SnPdSe₂, slab cut parallel to the (112̄0) plane, thickness t ≈ 8 Å (ordered-cell indices), Pb substitution at the outermost Sn sites | r²SCAN | electronic density of states near the Fermi level (within about 0.2 eV) 0.609 states/eV per atom
PtTe2 (P63mc), sheet, 4 layers | rev-vdW-DF2 | electronic density of states near the Fermi level (within about 0.2 eV) 0.317 states/eV per atom
LaIrGe2, (001) film, about 9 Å thick, with Ni for the outermost Ir | BEEF-vdW | electronic density of states near the Fermi level (within about 0.2 eV) 0.549 states/eV per atom
NbZr₂CN₂(001) surface (I4/mmm), 13.7 Å slab | GGA-PBEsol | electronic density of states near the Fermi level (within about 0.2 eV) 0.295 states/eV per atom
Ag₂Au₂Mg₃(101̄1) surface (R3̄m), 11.7 Å slab | TASK | electronic density of states near the Fermi level (within about 0.2 eV) 0.304 states/eV per atom
perovskite VYbO₃(001) surface, 7.8 Å slab | GGA-PBEsol | electronic density of states near the Fermi level (within about 0.2 eV) 1.010 states/eV per atom | spin polarization ratio near the Fermi energy 92.43 % | largest local spin magnetic moment μ_spin 1.110 Bohr magnetons
AgBa₂ (I4/mmm) | PBEsol+D3(BJ) | electronic density of states near the Fermi level (within about 0.2 eV) 1.057 states/eV per atom | mean carrier speed at the Fermi energy 3.625 10⁵ m/s
Cu₂ZrSi₂(100) surface (I4/mmm), 5.6 Å slab | r²SCAN (remark: doubtful) | electronic density of states near the Fermi level (within about 0.2 eV) 0.329 states/eV per atom
AuSn5P4 (I4/mmm) | r²SCAN | electronic density of states near the Fermi level (within about 0.2 eV) 0.380 states/eV per atom | Voigt–Reuss–Hill shear modulus 37.99 GPa | VRH Young's modulus 98.20 GPa | elastic modulus C11 131.8 GPa | elastic modulus C12 68.91 GPa | elastic modulus C13 35.52 GPa
NbGeAs(100) surface (P4/nmm), 5.3 Å slab | GGA-PBEsol | electronic density of states near the Fermi level (within about 0.2 eV) 0.956 states/eV per atom
Ta4WRu (P4/mmm) | GGA-PBEsol | electronic density of states near the Fermi level (within about 0.2 eV) 0.503 states/eV per atom | Voigt–Reuss–Hill shear modulus 87.22 GPa | VRH Young's modulus 234.3 GPa | elastic modulus C11 367.2 GPa | elastic modulus C12 218.0 GPa | elastic modulus C13 178.5 GPa
Ru₄Zr₅Sc(101) surface (P4/mmm), 12.7 Å slab | r²SCAN | electronic density of states near the Fermi level (within about 0.2 eV) 0.803 states/eV per atom
rock-salt zirconium nitride | WC | electronic density of states near the Fermi level (within about 0.2 eV) 0.334 states/eV per atom | mean carrier speed at the Fermi energy 10.16 10⁵ m/s
CuPdHfSi₂(100) surface (I4̄m2), 7.5 Å slab | LDA | electronic density of states near the Fermi level (within about 0.2 eV) 0.417 states/eV per atom
HfZrAg2 (P4mm), (110) surface, 7.3 Å film | GGA-PBEsol | electronic density of states near the Fermi level (within about 0.2 eV) 0.868 states/eV per atom
Sn₃Au₂(101̄1) surface (R3̄c), 8.8 Å slab | r2SCAN+SOC | electronic density of states near the Fermi level (within about 0.2 eV) 0.389 states/eV per atom